compound; symmetry; case; method; remark; result
In1 La3 Pt3 Sn2; Amm2, no. 38; -; DFT (PBEsol); -; B0 104 GPa
cubic Mn2RuSn; F-43m, no. 216; -; PBEsol+DMFT; -; "max. long-lived d moment (PM state) 3.645 μB; largest equal-time local magnetic moment of any d shell 3.790 μB"
Ta2GaC MAX phase; -; Zr-on-Ta substitution, 1 in 16; MACE-MPA-0 (machine-learned potential); -; substitution energy -0.48 eV
silicon diselenide; P21/c, no. 14; -; HSE06+D3; -; "unit-cell edge length a 6.544 angstrom; unit-cell parameter b 17.11 angstrom; lattice parameter c 6.238 angstrom; β (conventional cell) 102.2 °"
Ta6AlGe; Pm-3; In substituting for Ge, 1 in 4; DFT (PBEsol); -; substitution energy 1.14 eV
S4 Se4 V1 W3; P3m1, no. 156; neutral vacancy on the S sublattice (site 2 of 4), 36-atom cell, from the pure elements; r²SCAN+D3(BJ); -; defect formation energy 1.92 eV
Pt3 Ti5; Cmmm, no. 65; Pd-on-Pt substitution (next to 4 Pt and 8 Ti), 1 in 12; DFT-LDA; -; electronic density of states near the Fermi level (within about 0.4 eV) 1.337 states/eV per atom
Al4 Co5 Ti1; P4/mmm, no. 123; -; r2SCAN meta-GGA; "doubtful; without LO-TO splitting"; highest Γ-point phonon frequency 411 cm-1
Ge1 O8 Ti1 Zr2; C222, no. 21; vanadium-on-Ti substitution, 1 in 4; BEEF-vdW; doubtful: it includes the strain energy of another functional's geometry; substitution energy 2.45 eV
alpha-tellurium dioxide; -; Ir-on-Te substitution, 1 in 8; DFT (PBEsol); -; "net spin magnetisation per cell 1 μB; largest atomic spin magnetic moment 0.466 μB"
Ag1 Cu2 Sb1 Te4; I-42m, no. 121; I-on-Te substitution, 1 in 20; optB88-vdW; -; electronic density of states near the Fermi level (within about 0.4 eV) 0.402 states/eV per atom
Mg2 Se4 Te1 Zn3; R3m, no. 160; -; WC; -; harmonic average of the effective mass of holes over crystal directions 0.414 m₀
Co2 Fe2 Ni1; I4mm, no. 107; (110) facet, 5.2 Å film; DFT (PBEsol); -; work function φ 4.81 eV
Mg2 Sc1 Zn1; P4mm, no. 99; (110) facet, 17.8 Å film; vdW-DF; -; calculated Eg 0.00 eV
Bi1 Te2 Y3; C2/m, no. 12; -; HSE06 hybrid DFT; -; electronic density of states near the Fermi level (within about 0.4 eV) 0.383 states/eV per atom
Mg1 S3 Se2 Zn4; I-4m2, no. 119; -; HSE06 hybrid DFT; -; "unit-cell edge length a 5.565 angstrom; unit-cell parameter b 5.565 angstrom; lattice parameter c 28.04 angstrom; D_calc 4.130 g/cm^3; nearest-neighbor distance averaged over all atoms 2.401 angstrom; average distance from Zn to its 4 nearest neighbors 2.388 angstrom"
Li2CdSiO4; Pmn21; B substituting for Si, 1 in 4; r2SCAN meta-GGA; -; "unit-cell edge length a 6.454 angstrom; unit-cell parameter b 5.288 angstrom; lattice parameter c 5.000 angstrom; ⟨dNN⟩ (dopant site, 4-fold coordination) 1.485 angstrom; volume change per atom -2.436 %"
SrPt2InSb; P21/m; (010) surface, 9.0 Å film; DFT-LDA; -; electronic density of states near the Fermi level (within about 0.2 eV) 0.512 states/eV per atom
Ba6 Pd2 Zn1; P-31m, no. 162; (11-20) facet, 7.9 Å film; DFT (PBEsol); -; γ_surf 0.47 J/m2
WTi2C2Si; P63/mmc; As substituting for Si, 1 in 8; HSE12s; -; electronic density of states near the Fermi level (within about 0.4 eV) 0.355 states/eV per atom
Sr7H12Br2; P-6; Te substituting for Br (23-fold site), 1 in 4; r2SCAN meta-GGA; -; "unit-cell edge length a 10.04 angstrom; lattice parameter c 4.061 angstrom; ⟨dNN⟩ (dopant site, 23-fold coordination) 3.521 angstrom; volume change per atom 1.320 %"
Al1 Ga2 Mg2 S6 Se2 V1; Cm, no. 8; -; PBEsol+DMFT; -; "max. long-lived d moment (PM state) 2.027 μB; largest equal-time local magnetic moment of any d shell 2.329 μB"
Mg8 Pt6 Sc1; R-3, no. 148; -; optB88-vdW; -; electronic density of states near the Fermi level (within about 0.4 eV) 0.388 states/eV per atom
Ge1 Ta2; I4/mcm, no. 140; (101) facet, 6.0 Å film; r²SCAN+D3(BJ); -; work function φ 3.96 eV